Calculations on orthorhombic NdPP with DFT-HSE06 (remark: 4f levels left out) yield a calculated minimum vertical gap between the valence and conduction bands of 7.51 eV.
With DFT-HSE06, we obtain for TlScP2S7 (C2) a calculated minimum vertical gap between the valence and conduction bands of 3.03 eV, a calculated band-gap energy (incl. SOC) of 2.89 eV and a calculated lowest direct energy gap with spin–orbit effects of 3.01 eV.
Calculations on ThPaV2O8 (I-4) with DFT-HSE06 yield a calculated minimum vertical gap between the valence and conduction bands of 2.31 eV and a calculated band-gap energy (incl. SOC) of 2.13 eV.
With DFT-HSE06, we obtain for the rubidium beryllium hydride RbBeH3 (P2_1/c) a calculated minimum vertical gap between the valence and conduction bands of 5.42 eV and a calculated band-gap energy (incl. SOC) of 5.42 eV.
With DFT-HSE06, we obtain for the silver niobium oxide AgNb3O8 (Cm) a calculated minimum vertical gap between the valence and conduction bands of 3.47 eV and a calculated band-gap energy (incl. SOC) of 3.14 eV.
With GW (G0W0 from r²SCAN), we obtain for Sr2Pt(OH)8 (P21/c) a calculated minimum vertical gap between the valence and conduction bands of 5.82 eV, a quasiparticle weight at the valence band maximum of 0.79, a Z(CBM) of 0.81, a calculated band-gap energy (incl. SOC) of 5.75 eV and a calculated lowest direct energy gap with spin–orbit effects of 5.78 eV.
With GW (G0W0 from r²SCAN), we obtain for inverse trirutile Cr2WO6 (P4_2/mnm) a calculated minimum vertical gap between the valence and conduction bands of 2.24 eV, a calculated band-gap energy (incl. SOC) of 1.99 eV, a quasiparticle weight at the valence band maximum of 0.69 and a Z(CBM) of 0.74.
Calculations on the barium gold tin telluride BaAu2SnTe4 (I222) with DFT-HSE06 yield a calculated minimum vertical gap between the valence and conduction bands of 0.39 eV, a calculated band-gap energy (incl. SOC) of 0.39 eV and a calculated lowest direct energy gap with spin–orbit effects of 0.39 eV.